Simulation summary

HSEsol run on Ag16Cd7PtSi8Se24S8 [#8] finished: net magnetic moment μ = 0.00 μ_B/atom
r²SCAN run on Ti15O14N7 [#147] finished: net magnetic moment μ = 0.00 μ_B/atom
r²SCAN run on YRu6As4 [#187] finished: net magnetic moment μ = 0.00 μ_B/atom
r2SCAN+U run on MgFeGe2O6 [#15] finished: net magnetic moment μ = 0.00 μ_B/atom
r2SCAN+rVV10 run on NaGeSi2As3 [#12] finished: net magnetic moment μ = 0.00 μ_B/atom
r²SCAN run on LiMg2Zn3 [#194] finished: net magnetic moment μ = 0.00 μ_B/atom
r²SCAN run on LiBaSrBiSe [P4/nmm] finished: net magnetic moment μ = 0.00 μ_B/atom
r2SCAN+rVV10 run on InGa2As3 [#36] finished: net magnetic moment μ = 0.00 μ_B/atom
r²SCAN run on Sm2Ni2Si2I [#115] (remark: 4f moments left out) finished: net magnetic moment μ = 0.00 μ_B/atom
r²SCAN run on MnN [P-4m2] (remark: the magnetic order is undecided) finished: net magnetic moment μ = 0.00 μ_B/atom
r²SCAN run on Lu6Ir7Ga16 [Fm-3m] finished: net magnetic moment μ = 0.00 μ_B/atom
r²SCAN run on BaAgCuGeS4 [#5] finished: net magnetic moment μ = 0.00 μ_B/atom
HSEsol run on AgIn31Sn8S32 [#146] finished: net magnetic moment μ = 0.00 μ_B/atom
r²SCAN run on Ta2Nb2Ge2C3 [#164] finished: net magnetic moment μ = 0.00 μ_B/atom
r2SCAN+rVV10 run on KInTe2 [#115] finished: net magnetic moment μ = 0.00 μ_B/atom
r2SCAN+U run on barium zincate (BaZnO2) [#152] finished: net magnetic moment μ = 0.00 μ_B/atom
r²SCAN run on AlB2 [P6/mmm] finished: net magnetic moment μ = 0.00 μ_B/atom
r²SCAN run on La2WMoN6 [#146] finished: net magnetic moment μ = 0.00 μ_B/atom
r²SCAN run on Ta3V2Si3C [P63/mcm] (remark: the magnetic order is undecided) finished: net magnetic moment μ = 0.00 μ_B/atom
r2SCAN+rVV10 run on CrV2Te3 [#63] (remark: the magnetic order is undecided) finished: net magnetic moment μ = 0.00 μ_B/atom
r2SCAN+rVV10 run on CsCu3S4 [#121] finished: net magnetic moment μ = 0.00 μ_B/atom
r2SCAN+rVV10 run on In9Sn7PTe15 [#166] finished: net magnetic moment μ = 0.00 μ_B/atom
r2SCAN+U+rVV10 run on antiferrodistortive STO finished: net magnetic moment μ = 0.00 μ_B/atom
HSE06 run on La4W6O23F [#7] (remark: the magnetic order is undecided) finished: net magnetic moment μ = 0.03 μ_B/atom